DFT results

1. MnNiO6Ti2 [R3, no. 146]: PBEsol (remark: not the ground state) largest spin moment on one atom 4.210 μB